* C2 Ga1 Sn1 Zr4 (No. 187): DFT-PBEsol computed band gap 0.00 eV
* Al1 Cr8 Zr3 (No. 156): r2SCAN+rVV10 density of states within about 0.4 eV of the Fermi level 0.934 states/eV per atom